Formula & Space group & Method & Result \\
\hline
Pt$_{2}$Ga & Pmma, #51 & r²SCAN & mean Bader charge (Pt) -0.48 e; mean Bader charge (Ga) 0.95 e \\
Ba$_{5}$(BO$_{3}$)$_{3}$(CN) & C222$_{1}$, #20 & r2SCAN shifted to the HSE06 gap & onset of direct absorption at 1 per μm 5.22 eV; calculated onset above band gap 0.15 eV; onset of direct absorption at 10 per μm 7.21 eV; direct absorption at 589 nm 0.00 per μm; efficiency of an ideal solar cell 0.5 μm thick by direct absorption 0.0 % \\
Sc$_{4}$GaTe$_{3}$ & P2/c, #13 & r²SCAN & field gradient Vzz (Ga) 0.81 ×10²¹ V/m²; field gradient's asymmetry (Ga) 0.35; quadrupole coupling size (Ga) 3.33 MHz; highest NQR line (Ga) 1.70 MHz \\
Mg$_{5}$ZnCl$_{12}$ & C2/m, #12 & r2SCAN+rVV10 & energy above hull 4 meV/atom; cohesive energy 3.56 eV/atom; density 2.58 g/cm³ \\